Simulation summary

LDA predicts that a (11-20)-oriented film of yttrium orthoaluminate (~11 Å thick, indexed on the ordered crystal's axes, outermost O replaced by Se) has an ionization potential of 7.1 eV.
r2SCAN+rVV10 gives a (010) slab of Ga2Al2P3As (Cm, monoclinic) (t_film = 3.9 Å) an electron affinity χ of 3.7 eV.
r2SCAN+rVV10 predicts that a Zn atom occupying a Fe lattice site (Zn_Fe) in FeCoPtNi (P2/m, monoclinic) (25% Zn doping) has an electronic density of states near the Fermi level (within about 0.4 eV) of 0.737 states/eV per atom, a degree of spin polarisation around EF of -60.12 %, a total magnetic moment per cell of 20.1 μB and a highest spin moment of any atom of 3.124 μB.
AM05 predicts that the (110) surface of CuSn4 (Ccce) (8.5 Å film) has a vacuum work function of 3.9 eV.
MS2 predicts that a nanosheet of 2H-tungsten ditelluride (number of layers: 1) has an electron affinity χ of 3.7 eV.
optB88-vdW predicts that Cu3TeS3Cl (Cm, monoclinic) (+0.5% biaxial strain in the (11-20) plane) has a calculated maximum bandgap in the neighbourhood of the Fermi energy of 0.645 eV and a calculated energy gap between occupied and unoccupied states of 0.645 eV.
PBEsol gives a Ga atom occupying a Sn lattice site (Ga_Sn) (site 3 of 4) in SnSi2 (Cm, monoclinic) (1 out of 12) a unit-cell parameter a of 15.15 Å, a b of 4.035 Å, a unit-cell parameter c of 9.788 Å, an average distance from the impurity site to the 4 nearest atoms of 2.461 Å and a relative change in mean atomic volume of -1.347 %.
LDA predicts that a (010) slab of ordered NiGe0.5Si0.5 (Pmc2_1, orthorhombic) (t_film = 5.6 Å) has an electronic density of states near the Fermi level (within about 0.2 eV) of 0.653 states/eV per atom.